{"compound": "amorphous organosilicate dielectric (SiCOH) with a CH₂ bridge fraction of 0.25 (model composition Si₃₂C₁₆O₄₈H₃₂)", "system": "reaction Si-C + HCl → Si-Cl + H-C of one molecule with one Si-C bond, at one 1.86 Å bond picked as typical, with the attacked Si bonded to 2 O and 2 C, and the leaving C to 2 H and 2 Si at angles of 107°, 110° and 115° to the bond", "method": "r²SCAN on r²SCAN+rVV10 geometries", "remark": "the same calculation in r2SCAN+rVV10 missed its lab check on reaction energies; the glass is a bond-switching model", "reaction energy ΔE referenced to the isolated molecule and the bare glass, negative if favorable [eV]": 0.53}
{"compound": "dissociation of adsorbed CH₃CH₂CH₂CH₃ into adsorbed CH₃CH₂CH₂CH₂ and H on the Al/Ir-terminated IrAl(110) surface", "method": "optB88-vdW//rev-vdW-DF2", "remark": "not checked against measurements", "ΔE_rxn (species adsorbed separately) [eV]": -0.01}
{"compound": "clean Mo(110) surface", "system": "reaction Si(nPr)(OMe)3 → SiC5H13O2* + CH2O* + H* (in which further bonds part too; Si(nPr)(OMe)3 = trimethoxy(propyl)silane), 1.12 nm² cell", "method": "RPBE//r²SCAN+rVV10", "remark": "not checked against measurements; other bonds change too", "E(adsorbed products) − E(separated reactants), with the surface annealed [eV]": -0.90}
{"compound": "H-terminated Si(110) (one H per top-layer Si atom)", "system": "reaction Si-H* + B2H6 → Si-B2H5* + H2, 1.25 nm² cell", "method": "HSE06-D3(BJ)//r²SCAN+rVV10", "remark": "not checked against measurements", "overall energy change of reaction from isolated reactants to isolated products [eV]": 0.06}